{"formula": "Ti3Pb", "sg": "P63/mmc", "case": "(30-31) surface", "xc": "r²SCAN", "work function [eV]": 4.00}